Computed values

formula & system & theory & remark & number of contacts from film O to electrode Ru, normalized by interface area [per nm²] & minimum O(film)–Ru(electrode) interatomic distance d$_{min}$ [Å] & average O–Ru contact length (O in the film, Ru in the electrode) [Å] & number of contacts from film Hf to electrode O, normalized by interface area [per nm²] & minimum Hf(film)–O(electrode) interatomic distance d$_{min}$ [Å] & average Hf–O contact length (Hf in the film, O in the electrode) [Å] \\
\hline
a shorted capacitor of polar (Pca21) Hf0.5Zr0.5O2 (001) between O-ended RuO2(100) electrodes & 6 cation planes thick, ordered alloy, rutile RuO2 strained to fit the film, abrupt single-domain model, polarization counted from cubic fluorite, polarity named as it started, at the interface that the polarization points toward & r2SCAN+rVV10 & not checked against measurements; the film distorted out of its phase; the film reconstructed here & 7.6 & 1.82 & 1.98 & 5.0 & 2.04 & 2.15 \\